Computed values

According to LC-ωPBE-D3(BJ)/SMD//B3LYP-D4, the aqueous cleavage of the Si-N bond of Si(NH2)(OH)2-N(SiH3)2 (a cluster model of silicon nitride) by HF2⁻ with NH4⁺ (3 further explicit waters, etchant at 1 mol/L, its parts already together, associative path) (remark: this method missed its lab check) has a ΔG(separated reactants → adduct IM3) at 25 °C of -6.5 kJ mol⁻¹, a ΔG‡ of TS4 (Si–N bond scission) measured from the separated reactants at 25 °C of 2.7 kJ mol⁻¹ and a relative Gibbs energy of the post-reaction complex (25 °C, separated reactants as zero) of -40.8 kJ mol⁻¹. At the HSE06 ΔSCF on r2SCAN+rVV10 geometries level, a surface In atom (bonded to 5 O; 1.4 Å below the adsorbate-free surface's top heavy atom) beside reacted HCl (split into Cl (on In) and H (on O)) on (111) facet of In₂O₃ in the bixbyite structure, hydroxylated to 3.4 bridging OH per nm² (θ = 0.56 nm⁻²) (remark: its lab check passed, but had no case like this; other products may be lower) shows an indium 3d5/2 core-electron binding energy shift (ΔCEBE) from the same level in the substrate of 0.36 eV. At the r2SCAN+rVV10 level, Ba-deficient perovskite BaZrO₃ with 1 Ba-site vacancy and 2 Ba-site Gd per 8 f.u. (lowest-total-energy arrangement found, relaxed lattice and positions, Pmm2, c ≥ b ≥ a in pseudocubic axes) (remark: not checked against measurements) shows a cell length a of 4.124 Å, a lattice parameter b of 4.131 Å, a c-axis lattice constant of 4.146 Å, a formula-unit volume of 70.62 Å^3 and a ⟨B–X–B⟩ angle (B = octahedral cation, X = bridging anion) of 160.5 degrees. According to r2SCAN ΔSCF on r2SCAN+rVV10 geometries, an F atom (in ClF, which has no bond to the surface; bonded to Cl) of reacted ClF3 (split into ClF (with no bond to the surface), CH3F (with CH3 from the slab, with no bond to the surface) and F (on Si)) on α-cristobalite SiO₂(101) with a surface Si–CH₃ density of 4.9 nm⁻² (θ = 0.61 nm⁻²) (remark: not checked against measurements; other products may be lower) has a ΔE_IS(F 1s) relative to F bonded to Cl in gaseous ClF₃, averaged over 3 such F atoms of -0.27 eV. At the r2SCAN + T-matrix level, Hᵢ in monoclinic HfO₂ (P2₁/c) (charge state +1) (remark: not checked against measurements; the defect's scattering is probably a little low; a charged defect's resonance can depend on the cell's size; the host's anharmonic force constants fit less well than usual) shows a lowest phonon scattering resonance frequency (sharp or broad) from phase-shift analysis of 8.1 THz. According to r²SCAN, an ordinary bond between two As atoms in the near-interface region of Al₂O₃ on (001)-oriented, As-terminated In₀.₅Ga₀.₅As (1.2 Å into the In0.5Ga0.5As from interface 1, the upper As-terminated (001) face of In0.5Ga0.5As against Al2O3, total charge 0, reaction: among the atoms of As-As + NH3, a step that breaks As-Al, O-Al and N-H and forms As-H) (remark: one path at one site in one model; the reactants have a lower arrangement; the products have a lower arrangement; not checked against measurements) has an energy of the final state relative to the initial state of 0.14 eV. At the r2SCAN on HSE06 geometries level, Co_Sn in rutile SnO₂ (P4₂/mnm) (charge 0, spin 1/2, about D2h symmetry, nucleus: Sn with 6 O at 2.04 to 2.11 Å, 3.66 Å from the atom with the most spin, mean of 4 alike) shows an atomic spin population (Voronoi partitioning) of -0.001 electrons. At the ωB97X-D3(BJ) level, the gas-phase ligand exchange Zr(N(CH3)2)4 + AlCl3 → Zr(N(CH3)2)3Cl + Al(N(CH3)2)Cl2 shows a r(Zr–Cl) for the bond formed in the first product of 2.42 Å, a BO_Mayer(Zr–Cl) of the new bond in product 1 of 0.97, a Hirshfeld partial charge on the Zr atom of the first product of 0.62 e, a newly formed Al–N bond distance in product 2 of 1.75 Å, a MBO(Al–N) for the new bond in the second product of 1.25 and a partial atomic charge of aluminum in the second product (Hirshfeld method) of 0.55 e. At the r2SCAN on r2SCAN+rVV10 geometries level, a C atom (bonded to 3 H and Al; one of 2 alike) of intact adsorbed AlHMe2 on Ru(0001) surface with a monolayer of hydrogen adsorbed at fcc hollow sites (θ = 0.99 nm⁻²) (remark: a bond of the surface opens) shows a Bader effective charge of carbon in the ground state of -0.71 e, a net Bader charge of the core-ionized carbon atom, core-hole charge included of -1.35 e and a number of electrons gained by the adsorbate on core-hole formation from Bader analysis, which overestimates the charge transfer of 0.37. At the DD-PBE0 on HSE06 geometries level, Li_Al in aluminum nitride AlN (charge -1, spin 1/2, about C3v symmetry, nucleus: Al with 4 N at 1.82 to 1.92 Å, 3.77 Å from the atom with the most spin, mean of 6 alike) shows a quadrupole coupling constant C_Q(²⁷Al) of -6.95 MHz and an atomic spin population (Voronoi partitioning) of -0.001 electrons. According to RPBE//rev-vdW-DF2, the elementary step Al(CH₃CH(CH₂)CH₃)(ads) → Al(ads) + CH₃CH(CH₂)CH₃(ads) on the mixed Al/Ru-terminated RuAl(110) surface (remark: this method puts whole depositions too far uphill) has a ΔE of reaction with adsorbates at infinite separation of 0.70 eV. At the r²SCAN level, an O atom (bonded to 2 In and 2 Zn; 3.39 Å from the defect) at interstitial H (charge +1; as a hydroxyl; nearest metals Zn at 2.4 Å, Zn at 2.5 Å, Zn at 2.5 Å, In at 2.6 Å and Zn at 2.6 Å) in amorphous In-Zn-O with In:Zn = 1:2 (remark: such values missed their lab check; a learned potential made the glass) shows a nuclear quadrupole coupling constant C_Q of ¹⁷O of 2.18 MHz and an asymmetry parameter of the nuclear quadrupole interaction of 0.73. At the rev-vdW-DF2 level, the bilayer of WSSe (S-W-Se from the bottom) over WSSe (Se-W-S from the bottom) at the stacking midway between AbA BcB and AbA CaC (biaxial strain ε = -2%, site order: bottom to top, uppercase = anion) (remark: not checked against measurements; sensitive to the choice of valence shells) shows a ΔE_tot w.r.t. AbA BcB stacking of 15.60 meV per unit cell and a spacing of the atomic planes bounding the van der Waals gap of 3.148 Å. According to harmonic transition-state theory on r2SCAN+rVV10//rev-vdW-DF2, the reaction CH3OH* → CH3O* + H* on Mo(110) precovered with 8.9 Cl per nm² (1.12 nm² cell) (remark: the same calculation in rev-vdW-DF2 missed its lab check on clean surfaces' barriers) has a decadic logarithm of the forward rate coefficient in s⁻¹ at 200 °C of 4.6, a decadic logarithm of the forward rate coefficient in s⁻¹ at 300 °C of 5.5, a decadic logarithm of the forward rate coefficient in s⁻¹ at 400 °C of 6.2 and a log10 of the reactive sticking probability at 300 °C, assuming no blocking by the layer of -7.1. According to LAK ΔSCF on r2SCAN geometries, an O atom (neighbours Ga at 1.83 Å (which has 4 O), Ga at 1.86 Å (4 O), Ga at 1.92 Å (5 O)) in Ga₂O₃ in the amorphous state (no defects, quench #5) (remark: not checked against measurements; a learned potential made the glass) has an O 1s chemical shift in binding energy, referenced to the average of all O sites in the defect-free film of 0.30 eV. According to r2SCAN ΔSCF on HSE06 geometries, an O atom (bonded to 1 H at 0.99 Å and 2 Hf at 2.19 Å; bonded to the added H; 6.0 Å into the amorphous HfO2 from the other interface) at interstitial H (charge +1; 5.8 Å into the amorphous HfO2 from the interface) in a stack of amorphous HfO2 on amorphous SiO2 (remark: atoms' shifts narrowly missed their lab check; one small model of the interface) has a core-level shift (CLS) of O 1s from its mean binding energy inside the pristine (defect-free) amorphous HfO₂ of 1.11 eV. At the PBE0-D3(BJ)/SMD//B3LYP-D4 with no outer waters level, the aqueous conversion of [Ge(C6H4O2)2(OH)(H2O)]⁻ (octahedral, singlet, ligand bound by 4 phenolic O) to [Ge(C6H4O2)(C6H5O2)(OH)2]⁻ (trigonal bipyramidal, singlet, ligand bound by 3 phenolic O, protonated at phenolic O) (balanced by liquid water; ligand, in any protonation state: catecholate) (remark: not checked against measurements) shows a standard free energy change ΔG° at 25 °C of 6.0 kJ mol⁻¹. According to PBEsol ΔSCF on r2SCAN+rVV10 geometries, a Si atom (bonded to H and 3 N) of intact adsorbed SiH(NMe2)3 on bare Co(0001) surface (θ = 1.19 nm⁻²) (remark: not checked against measurements; at best metastable, as a reacted form is lower) has a core-level Si 2p3/2 binding-energy shift (relative to Si bonded to H and 3 N in gaseous SiH(NMe2)3, after adding the adsorbate-free surface's work function) of 0.09 eV. According to r2SCAN+rVV10, one Ne atom in ZnSnO₃ in the amorphous state (TS geometry at one supercell's bottleneck, centred 1.04 Å from the nearest atom of the empty host, with a closest Ne–Zn contact of 2.11 Å) (remark: a learned potential made the glass; bonds of the glass change; the gas only turns or shifts at the saddle) has a guest harm. vib. freq. (highest, glass fixed) of 290 cm^-1 and a 2nd highest harmonic frequency of the guest (host atoms fixed) of 260 cm^-1. At the harmonic transition-state theory on RPBE//rev-vdW-DF2 level, SiH₄_ads + Cl_ads → SiH₃_ads + HCl_ads on the Si-terminated tetragonal MoSi₂(112) surface pre-covered by 4.8 chlorine atoms per square nanometre (supercell area of 1.24 nm²) (remark: the surface itself rearranges; the layer rearranges into a higher form than its reference, and a lower one may exist) shows a log10 of the forward rate constant in s⁻¹ at 200 °C, per site at unit coverages of -5.2, a log10 of the forward rate constant in s⁻¹ at 300 °C, per site at unit coverages of -2.2, a log10 of the forward rate constant in s⁻¹ at 400 °C, per site at unit coverages of 0.0 and a common logarithm of the rate constant of the back reaction in s⁻¹ per site, at 300 °C and unit coverages of 4.2. At the RPBE on rescaled r2SCAN geometries level, one He atom captured by the Ti monovacancy in TiAl intermetallic (P4/mmm) (He coordination: 4 Ti + 8 Al) (remark: not checked against measurements; run without spin, though r2SCAN would give the crystal moments) shows an interstitial He–vacancy binding energy without zero-point correction (positive = attractive) of 2.38 eV and a vacancy trap binding energy for the helium interstitial (attraction positive, r2SCAN ZPVE included) of 2.43 eV. According to harmonic transition-state theory on optB88-vdW//rev-vdW-DF2, the reaction Hf(CpH)Cl* → Hf(CpH)* + Cl* on Hf/N-terminated HfN(100) (remark: the same calculation in rev-vdW-DF2 missed its lab check on barriers) has a decadic logarithm of the forward rate coefficient in s⁻¹ at 200 °C of 3.3, a decadic logarithm of the forward rate coefficient in s⁻¹ at 300 °C of 4.9, a decadic logarithm of the forward rate coefficient in s⁻¹ at 400 °C of 6.1 and a common logarithm of the rate constant of the back reaction in s⁻¹ per site, at 300 °C and unit coverages of 9.2. At the RPBE//r2SCAN+rVV10 level, the etch step (*Ge)2(*GeH)Ge(OH) + H2O(g) → (*Ge)(*GeH)Ge(OH)2 + *GeH (H2O breaking the Ge-Ge back bond) on Ge(100)-(2×1), with one H on each dimer atom (1.28 nm² cell) (remark: not checked against measurements) shows an E_ads of the reactant (negative if bound) of -0.09 eV and a reaction energy ΔE_r (product relative to isolated reactants) of 0.88 eV. At the optB86b-vdW on r2SCAN geometries level, Sb_Al in Al₃Sc intermetallic (Pm3̄m) (remark: not checked against measurements) shows a solution energy of Sb relative to bulk Sb and bulk Al of 0.86 eV. According to r²SCAN, interstitial F next to interstitial F in wurtzite GaN (P63mc) (charge -1, Cs symmetry, local vibrational mode: the highest of 4 found about its light atoms, in a phonon gap) (remark: its lab check passed, but had no case like this) has a harmonic wavenumber of 492 cm^-1 and a mode wavenumber in the harmonic approximation (one N 2.29 Å from the defect's F labelled as ¹⁵N rather than ¹⁴N) of 483 cm^-1. According to PBEsol on HSE06 geometries, B on C's site next to P on C's site in 4H-SiC (P63mc) (4H polytype, charge +1, spin 1/2, on the quasi-cubic site of C and the quasi-cubic site of C, about C1 symmetry, nucleus: C with 4 Si at 1.85 to 1.90 Å, 3.1 Å from the atom with the most spin) has an isotropic HFCC for ¹³C of 3.59 MHz, a b(¹³C) (where A∥ = a + 2b) of 4.11 MHz and an atomic spin population (Voronoi partitioning) of 0.036 electrons. At the transition-state theory on r2SCAN+rVV10 level, one NO molecule on free-standing graphene with a six-atom hole (one ring) whose 6 rim atoms each carry one H (remark: not checked against measurements; a lower site may be missing; rough, by a factor of ten or more; no tunnelling) shows a base-10 logarithm of the membrane-crossing rate per opening in s⁻¹ from the gas phase at 1 bar and 25 °C of -17.1, a log10(A/s⁻¹) for barrier crossing through the sheet, per pore, from the gas at 1 bar and 25 °C of 4.1, a base-10 logarithm of the membrane-crossing rate per opening in s⁻¹ from the gas phase at 1 bar and 400 °C of -4.9 and a log10(A/s⁻¹) for barrier crossing through the sheet, per pore, from the gas at 1 bar and 400 °C of 4.4. According to transition-state theory with Eckart tunneling on ωB97M-V//ωB97X-D3(BJ), the gas-phase OA reaction Rh(hfac)(CO)₂ + CH₄ ⟶ RhH(hfac)(CH₃)(CO)₂ (hfac: hexafluoroacetylacetonate) (remark: this method missed its lab check on rates; may be far slower at low pressure) has a common logarithm of the high-pressure limiting rate coefficient in cm³ molecule⁻¹ s⁻¹ at 100 °C of -34.0, a common logarithm of the high-pressure limiting rate coefficient in cm³ molecule⁻¹ s⁻¹ at 200 °C of -29.4, a common logarithm of the high-pressure limiting rate coefficient in cm³ molecule⁻¹ s⁻¹ at 300 °C of -26.4 and a common logarithm of the high-pressure limiting rate coefficient in cm³ molecule⁻¹ s⁻¹ at 400 °C of -24.2. According to optB88-vdW//rev-vdW-DF2, the dissociation of adsorbed Al(CH₃)₃ into adsorbed Al(CH₃)₂ and CH₃ on the Al/Ir-terminated IrAl(110) surface bearing 7.8 Cl atoms per nm² (supercell area of 1.02 nm²) (remark: the same calculation in rev-vdW-DF2 missed its lab check on clean surfaces' barriers; the layer rearranges into a higher form than its reference, and a lower one may exist; it may split as it lands; only an estimate, as no saddle converged) has a forward activation barrier from the adsorbed reactant of 0.32 eV. According to RPBE, grain boundary diffusion of F along the Σ3(111)[11̄0] symmetric tilt boundary of fcc Cu (remark: the same calculation in r2SCAN missed its lab check) has an E_a along [11̄0], with any defect formation energy included of 1.02 eV, an E_a along [112̄], with any defect formation energy included of 1.02 eV, a change in diffusion activation energy from bulk to boundary (direction of lowest activation energy) of -0.02 eV and a Q_gb,min − Q_bulk + E_seg of -0.02 eV. According to PBEsol at r2SCAN's lattice, the S_Si-Fᵢ associate in Si (net charge 0, C1 with pseudo-Cs symmetry) has a F–Si bond length at the defect (64-site supercell, single k-point) of 1.648 Å and an average S–Si bond length (3 bonds of the defect S, 64-site supercell, single k-point) of 2.313 Å. At the optB88-vdW on rev-vdW-DF2 geometries level, an ordered monolayer of the carboxylic acid C8H8O2 (R-COOH → RCOO* + ½ H2, R = benzyl) on bare Pt(111) (4.28 molecules per nm², 2 per cell) (remark: this kind of calculation missed its lab check; such changes were mostly too negative; noisy by about 0.05 eV) shows a ΔΦ of -1.68 eV.